| compound | symmetry | theory | result |
|---|---|---|---|
| Tl<sub>4</sub>SeS<sub>3</sub> | Fmm2, No. 42 | DFT (r2SCAN) | mean S–neighbor distance (2 nearest neighbors) 2.578 Å |
| Tl<sub>2</sub>SeS | Ima2, No. 46 | DFT (r2SCAN) | mean S–neighbor distance (2 nearest neighbors) 2.581 Å |
| Si<sub>2</sub>Se<sub>3</sub>S | P1, No. 1 | PBE+D3(BJ) | mean S–neighbor distance (2 nearest neighbors) 2.153 Å |
| SnGeSe<sub>2</sub>S<sub>2</sub> | C2, No. 5 | DFT-PBEsol | mean S–neighbor distance (2 nearest neighbors) 2.334 Å; mean Se–neighbor distance (2 nearest neighbors) 2.455 Å |